{"compound": "Ba3LaSb2", "space_group": "Immm, #71", "method": "r²SCAN+rVV10", "heat of formation [eV/atom]": -1.0}
{"compound": "AsSeF", "space_group": "Pmn2_1, #31", "method": "HSE06 hybrid DFT", "calculated Eg^dir [eV]": 2.79, "calculated SOC-corrected band gap [eV]": 2.55}
{"compound": "Rb3Ga5As14", "space_group": "P23", "method": "HSE06 hybrid DFT", "calculated band gap [eV]": 0.8}
{"compound": "ZnBeSe2", "space_group": "Pmn2_1, #31", "method": "r2SCAN meta-GGA", "average volume per atom [Å3/atom]": 20}
{"compound": "CsZr4N5", "space_group": "Cmmm, #65", "method": "r²SCAN+rVV10", "average volume per atom [Å3/atom]": 15}
{"compound": "Mg2CdBeS4", "space_group": "Pmn2_1, #31", "method": "HSE06 hybrid DFT", "calculated Eg^dir [eV]": 3.97}
{"compound": "Ca3Pb2SnTe6(130) surface", "space_group": "C2/m, #12", "method": "r²SCAN+rVV10", "surface energy σ [J m-2]": 0.5}
{"compound": "Ba2LaYPd4", "space_group": "P2/c, #13", "method": "r2SCAN meta-GGA", "heat of formation [eV/atom]": -0.7}
{"compound": "GdSc22NbTe12Se24", "space_group": "Pm, #6", "method": "r²SCAN+rVV10", "magnetic moment per atom [μB/atom]": 0.0}
{"compound": "Ta2ReZn(310) surface", "space_group": "Fm-3m, #225", "method": "DFT (PBEsol)", "surface energy σ [J m-2]": 2.4}
{"compound": "Ti5Pd25Te8", "space_group": "I4/m, #87", "method": "r2SCAN meta-GGA", "ρ_calc [g cm⁻³]": 8.34, "cohesive energy (E_coh) [eV/atom]": 4.27, "density of states at the Fermi energy [per eV per atom]": 0.358}
{"compound": "BaCuSi(100) surface", "space_group": "P2_13, #198", "method": "r2SCAN meta-GGA", "work function [eV]": 2.9}
{"compound": "B6O", "space_group": "Cmcm, #63", "method": "TASK", "excess of the minimum direct energy gap over Eg (DFT, TASK functional) [eV]": 0.22}
{"compound": "LaAgOSe", "space_group": "P4/nmm", "system": "(001) surface", "method": "r2SCAN meta-GGA", "surface energy σ [J m-2]": 0.8}
{"compound": "ThAl4C4", "space_group": "P4/n, #85", "method": "r2SCAN meta-GGA", "magnetic moment per atom [μB/atom]": 0.0}
{"compound": "Ho3Ni6Si2", "space_group": "Im-3m, #229", "method": "r2SCAN meta-GGA", "remark": "4f moments left out", "magnetic moment per atom [μB/atom]": 0.0}
{"compound": "K2CuGaAs2", "space_group": "Ibam, #72", "method": "HSE06 hybrid DFT", "calculated band gap [eV]": 1.4}
{"compound": "CaLaAlGeN4", "space_group": "P2_1, #4", "method": "HSE06 hybrid DFT", "average volume per atom [Å3/atom]": 13}
{"compound": "ScH2Br", "space_group": "P-6m2, #187", "method": "r2SCAN meta-GGA", "compression modulus [GPa]": 33}
{"compound": "ScBi(10-10) surface", "space_group": "P6_3/mmc, #194", "method": "r2SCAN meta-GGA", "remark": "on (10−10), N next to Sc, H to Bi", "r2SCAN energy of NH3 fragments coadsorbed on neighboring sites [eV]": -1.21}
{"compound": "TaPd3", "space_group": "P6_3/mmc, #194", "method": "r2SCAN meta-GGA", "ρ_calc [g cm⁻³]": 13.64, "energy relative to competing phases [meV per atom]": 39, "cohesive energy (E_coh) [eV/atom]": 5.51, "density of states at the Fermi energy [per eV per atom]": 0.50}
{"compound": "Si3AsP2", "space_group": "C2/m, #12", "method": "HSE06 hybrid DFT", "average volume per atom [Å3/atom]": 24}
{"compound": "monoclinic Cu2SiS3", "space_group": "Cc", "method": "r²SCAN+rVV10", "compression modulus [GPa]": 93}
{"compound": "LuZr2Pt3Sn2Bi(051) surface", "space_group": "Imm2, #44", "method": "r2SCAN meta-GGA", "remark": "may be polar", "surface energy σ [J m-2]": 1.6}
{"compound": "RhPt6Ge", "space_group": "Cmcm, #63", "method": "r2SCAN meta-GGA", "magnetic moment per atom [μB/atom]": 0.0}
{"compound": "RuZn3", "space_group": "I4/mmm", "system": "(112) surface", "method": "RPBE", "DFT-RPBE adsorption energy E_ads of H [eV]": -0.29, "DFT-RPBE adsorption energy E_ads of S [eV]": -1.11, "DFT-RPBE ΔΔE_ads(H − S) [eV]": 0.82}
{"compound": "Cu2ZrI6", "space_group": "Pc", "method": "r²SCAN+D4", "ρ_calc [g cm⁻³]": 5.00}
{"compound": "MgGeS2", "space_group": "R-3m", "method": "r²SCAN+rVV10", "shear modulus G [GPa]": 48, "Young's modulus (Y) [GPa]": 120}
{"compound": "Cd(NH3)2F2", "space_group": "C2/m, #12", "method": "r²SCAN+D4", "compression modulus [GPa]": 56}
{"compound": "CoNi2CuGa6", "space_group": "P3m1", "system": "(11-20) surface, no spin", "method": "r2SCAN meta-GGA", "surface energy σ [J m-2]": 1.3}
{"compound": "Ni5Rh2Ga", "space_group": "P4/mmm", "method": "r2SCAN meta-GGA", "average volume per atom [Å3/atom]": 12}
{"compound": "UZrC2", "space_group": "P4/mmm, #123", "method": "r2SCAN meta-GGA", "average volume per atom [Å3/atom]": 14}